At the PBEsol + defect scattering theory level, W on Ir's site in IrAl (Pm-3m) (remark: not checked against measurements; may not be converged with the cell's size; spin-orbit coupling would change it) shows a dρ_0/dc (c → 0) of 11.8 μΩ cm per at.%.
At the scalar-relativistic Hartree-Fock level, an isolated pair of neutral Ne and Os atoms (lowest electronic state found, relative to the separate atoms) (remark: not checked against measurements) shows a potential energy of interaction with the atoms 0.6 Å apart of 606.5 eV, a potential energy of interaction with the atoms 0.7 Å apart of 344.0 eV and a potential energy of interaction with the atoms 0.8 Å apart of 206.7 eV.
At the r2SCAN+rVV10 level, tetragonal (P42/nmc) Hf0.5Zr0.5O2 with La on 3.12% of the cation sites, Y on 3.12% of the cation sites and compensating vacancies on 1.56% of the O sites (stress-free, one quasi-random Hf15Zr15LaYO63 cell) (remark: not checked against measurements; the tetragonal cell is distorted, and is tetragonal only on average) shows a short lattice constant of the pseudocubic cell of 5.093 angstrom, an intermediate pseudocubic lattice constant of 5.100 angstrom and a longest pseudocubic lattice parameter of 5.206 angstrom.
At the r²SCAN level, an O atom (neighbours Ga at 1.84 Å (which has 3 O), Ga at 1.86 Å (4 O), Zn at 2.14 Å (4 O); 1.97 Å from the defect) at an O vacancy (charge +1; the missing O was bonded to 2 Ga and 1 Zn; nearest metals Ga at 1.5 Å, Ga at 2.0 Å, Zn at 2.1 Å, Ga at 3.3 Å and Ga at 3.4 Å) in amorphous oxide of Ga and Zn in the atomic ratio 1:1 (remark: not checked against measurements; a learned potential made the glass; this form is never the stable one in HSE06) shows an isotropic ¹⁷O hyperfine constant a_iso of -30.8 MHz, a smallest-magnitude principal value of the ¹⁷O hyperfine tensor of -19.4 MHz, an intermediate-magnitude principal component of the oxygen-17 hyperfine interaction of -19.8 MHz and a largest-magnitude ¹⁷O A-tensor principal component of -53.2 MHz.
According to r2SCAN+rVV10//rev-vdW-DF2, H2* dissociation to 2 H* on Cp/Ru(0001) at 2.5 Cp/nm² (1.59 nm² cell) (remark: the same calculation in rev-vdW-DF2 missed its lab check on clean surfaces' barriers; the clean surface's cell may differ in width; the top lies below the separated reactants or products) has a transition-state destabilization relative to the clean surface, both energies referenced to the gas (positive = less stable) of 0.03 eV.
According to optB88-vdW//r2SCAN+rVV10, the reaction MoCl5 → MoCl4* + Cl* at a full inhibitor layer of aniline (bound by aniline → C6H6N* + H*; 1.4 per nm²) on dried a-SiO2 with strained, exposed Si sites and 1.4 free OH/nm² (1.45 nm² cell) (remark: not checked against measurements; one patch of a glass that a learned potential made; the slab has a lower form) has an E_TS relative to the separated reactants of 0.16 eV, an activation energy E_a referenced to the adsorbed state of 1.38 eV and an energy change of reaction from isolated reactants to adsorbed products of -0.99 eV.
According to RPBE, L12 Mg3In (remark: not checked against measurements) has a ρ₀λ product (constant mean free path approximation) of 9.13 ×10⁻¹⁶ Ω m².
According to scalar-relativistic r2SCAN, an isolated pair of neutral Cu and Sn atoms (lowest electronic state found, relative to the separate atoms) (remark: not checked against measurements) has a potential energy of interaction with the atoms 2.2 Å apart of -2.048 eV.
At the r2SCAN+rVV10 level, wurtzite AlN with Sc on 33.3% of the cation sites, with the dopants filling adjacent basal planes in turn (stress-free, Al32Sc16N48 cell, single domain) shows a second-order elastic constant C11 of 314 GPa, a second-order elastic constant C12 of 127 GPa, a second-order elastic constant C13 of 126 GPa, a second-order elastic constant C33 of 270 GPa and a second-order elastic constant C44 of 71 GPa.
According to r2SCAN ΔSCF on r2SCAN+rVV10 geometries, a surface Al atom (bonded to 3 O, and to F of the adsorbate; 0.6 Å above the adsorbate-free surface's top heavy atom) beside intact adsorbed MoF6 on bare alpha-Al2O3 (0001) (coverage 0.73 per nm²) (remark: its lab check passed, but had no case like this; partly dissociated, with a bond stretched by over 18%; at best metastable, as a reacted form is lower; a bond of the surface opens) has a XPS chemical shift of Al 2p3/2 from the substrate component of 0.80 eV, an initial-state term of ΔE_B(Al 2p3/2) relative to the substrate line of 0.34 eV and a core-hole screening contribution to the Al 2p3/2 BE shift relative to the substrate signal of 0.46 eV.
At the GGA-PBEsol level, Nb_Hf in the Ru(0001)/a-HfO2/Ru(0001) stack (2.5 Å from the electrode's outer plane at interface 1, at a site bonded to 5 O + 3 Ru, 10.5×10¹³ per cm²) (remark: one site in one model; only its sign was checked against measurements) shows a shift of the metal/oxide barrier for electrons (positive toward higher effective work function) of 0.11 eV.
According to harmonic transition-state theory on optB88-vdW//rev-vdW-DF2, Al(CH3)F(a) → AlF(a) + CH3(a) on the molybdenum (321) surface (remark: the same calculation in rev-vdW-DF2 missed its lab check on barriers) has a log₁₀ of the forward rate constant k_f (s⁻¹) at 200 °C of 12.0, a log₁₀ of the forward rate constant k_f (s⁻¹) at 300 °C of 12.1, a log₁₀ of the forward rate constant k_f (s⁻¹) at 400 °C of 12.2 and a log10 of the backward rate constant in site⁻¹ s⁻¹ at 300 °C and unit coverages of 6.8.
According to optB88-vdW//r2SCAN+rVV10, Mo(C6H6)2 adsorbed on a full inhibitor layer of butanethiol (bound by BuSH → C4H9S* + ½ H2; 5.6 per nm²), less one molecule per cell, on bare TiN(100) (1.78 nm² cell) (remark: not checked against measurements; a structure isn't fully relaxed; the reference layer relaxed to a lower form) has a molecular adsorption energy (negative if bound) of -0.78 eV.
According to r2SCAN + one-dimensional multiphonon theory with HSE06 coupling, Br at the O position in baddeleyite-type HfO2 (on the O site with 3 Hf neighbours at a mean 2.08 Å, net spin 0 μB at charge +3 and 1 μB at charge +2) (remark: it has rearranged away from the named sites; one charge is never the lowest (negative U); from an extrapolated curve; other routes probably dominate; such values missed their lab check badly, and real capture can be far faster) has a direct nonradiative multiphonon electron capture cross section at room temperature, initial charge state +3 of 4.3e-16 cm².
According to CCSD(T)//ωB97X-D3(BJ), the gas-phase dissociative electron attachment e⁻ + AlH2(iBu) → AlH2⁻ + iBu (remark: not checked against measurements) has an E_th (thermochemical, 0 K) of 2.22 eV.
At the LC-ωPBE-D3(BJ)/SMD//B3LYP-D4 with no outer waters level, the aqueous equilibrium [Ru(H2O)6]³⁺ + NO2⁻ ⇌ [Ru(NO2)(H2O)5]²⁺ + H2O (ligand, in any protonation state: nitrite) (remark: the same calculation in ωB97M-V/SMD missed its lab check; the method's mean absolute error on like measurements is 8.8 log units) shows a log stability constant (log₁₀ K) at 25 °C of 15.4.